Simulation summary

Formula & Symmetry & Method & Polycrystalline longitudinal sound velocity [km/s] & Speed of sound (shear waves, polycrystal) [km/s] & θ$_D$ from the mean sound velocity [K] & measured \\
\hline
Pd$_4$SO$_3$ & I$\bar{4}$2m & PBEsol & 5.056 & 1.945 & 274.9 & - \\
In5Ga3Sb8 & I-4m2 & PET-OMat-S (machine-learned potential) & 3.468 & 1.917 & 196.2 & - \\
Sc$_6$In$_3$PN$_2$ & C2/m & HSE06 & 5.908 & 3.469 & 432.1 & - \\
Si$_2$SeS$_3$ & C2 & PBEsol & 4.213 & 2.540 & 295.6 & - \\
VIr$_7$ intermetallic & Fm$\bar{3}$m & SevenNet-0 (machine-learned potential) & 4.483 & 1.890 & 261.4 & - \\
A15 Ti$_3$Pd & - & PET-OMAD-S (machine-learned potential) & 5.557 & 2.872 & 383.4 & - \\
B3 TiN & - & LDA & 8.793 & 4.426 & 654.1 & TiN (B1, Fm-3m): Debye temperature = 636 K (calorimetric, computed per mole of metal atoms only, low-temperature specific heat); TiN (Fm-3m): longitudinal speed of sound = 9.4 km/s (Brillouin scattering), transverse speed of sound = 5.72 km/s (Brillouin scattering) \\
Ag$_4$Au$_2$TaNbSe$_4$S$_4$ & Pmm2 & PBEsol & 2.922 & 1.590 & 176.6 & - \\
ScPt$_2$Ni intermetallic & P4/mmm & PBEsol & 4.883 & 2.645 & 360.8 & - \\
ScAgIn2 & Fm-3m & HSE03 & 3.495 & 1.595 & 192.4 & - \\
titanium gallium antimonide (Ti$_6$GaSb) & Pm$\bar{3}$ & PET-OMat-S (machine-learned potential) & 5.165 & 2.504 & 325.1 & - \\
YCu$_2$Pb intermetallic & Fm$\bar{3}$m & PET-OMAD-S (machine-learned potential) & 3.507 & 1.698 & 215.0 & - \\
SrMg$_2$In$_3$Pd$_2$ intermetallic & Cm & PBEsol & 3.708 & 1.830 & 217.0 & - \\
titanium zinc silicide (Ti$_6$ZnSi) & Pm$\bar{3}$ & PET-OMAD-S (machine-learned potential) & 6.196 & 3.405 & 456.3 & - \\
Ga$_2$Al$_2$As$_3$Sb & C2 & rev-vdW-DF2 & 4.909 & 2.860 & 322.3 & - \\
CuSbS & Pmn2$_1$ & PBEsol & 4.296 & 1.926 & 242.6 & - \\